We ran r2SCAN+rVV10 on monoclinic CuIn₅Te₈ (C2, No. 5) and found that its density ρ is 5.76 g/cm³, its formation energy with respect to competing phases is -8 meV/atom and its cohesive energy (E_coh) is 3.05 eV per atom.
We ran r2SCAN on a (311̄)-oriented surface of monoclinic Mg₆AgIn₃ (P2₁/m, No. 11) (remark: on (31−1), nearest to In and Mg) and found that its E_FS(H₂ dissociation, adjacent fragments, r²SCAN) is 0.03 eV.
When a (221)-oriented surface of L12 FePd₃ is calculated with r2SCAN, the γ_surf is 1.79 J/m².
We ran r2SCAN on a (001)-oriented surface of tetragonal copper iron diselenide (CuFeSe₂) (P4̄2m, No. 111) and found that its IP is 5.17 eV.
When Cd3Zn8SnTe12 (P1) is calculated with HSEsol, the calculated band gap is 1.08 eV.
We ran r2SCAN+U on Y3Fe2Ga3O12 (Ia-3d) and found that its bulk modulus K is 172 GPa.
When orthorhombic Ag₄In (Pnma, No. 62) is calculated with r2SCAN, the average vacancy-set energy is 0.62 eV.
When YbAgSn (P-6m2) is calculated with r2SCAN+rVV10, the density ρ is 9.51 g/cm³, the formation energy with respect to competing phases is -53 meV/atom, the cohesive energy (E_coh) is 3.57 eV per atom and the DOS at the Fermi level is 0.95 per eV per atom.
We ran r2SCANh on triclinic Zn₈SnSi₇Sb₄As₁₂ (P1, No. 1) and found that its net magnetization is 0.00 μ_B/atom.
When tetragonal Mg₄VO₅ (I4/m, No. 87) is calculated with r2SCAN+rVV10, the energy separation to the next conduction band at the CBM is 1.03 eV, the minimum energy spacing between the highest and second-highest valence bands near the band edge is 0.00 eV, the hole effective mass in the lightest direction is 15.87 m_0, the energy separation between the VBM and the opposite-spin valence band edge is 0.00 eV and the energy separation between the highest and second-highest valence bands at the VBM k-point is 0.00 eV.
We ran r2SCAN+rVV10 on a (211)-oriented surface of Cr3Si-type Nb₃Pt and found that its γ_surf is 2.85 J/m².
We ran r2SCAN on a (112̄0)-oriented surface of rhombohedral ZnGa₄P₄S (R3m, No. 160) and found that its γ_surf is 0.84 J/m².
We ran r2SCAN on ZrTi2N4 (Fd-3m) and found that its density ρ is 4.94 g/cm³, its formation energy with respect to competing phases is 116 meV/atom and its cohesive energy (E_coh) is 6.51 eV per atom.
We ran r2SCAN on orthorhombic Hf₃S (Cmcm, No. 63) and found that its density ρ is 12.57 g/cm³, its formation energy with respect to competing phases is 94 meV/atom, its cohesive energy (E_coh) is 6.34 eV per atom and its DOS at the Fermi level is 0.56 per eV per atom.
We ran r2SCAN+rVV10 on hexagonal Sr₃SbBO₃ (P6₃/mmc, No. 194) and found that its net magnetization is 0.00 μ_B/atom.
We ran r2SCAN on monoclinic Cd₃₁CrO₁₆Te₁₆ (C2, No. 5) and found that its density ρ is 6.41 g/cm³, its formation energy with respect to competing phases is 162 meV/atom, its cohesive energy (E_coh) is 2.64 eV per atom and its DOS at the Fermi level is 0.05 per eV per atom.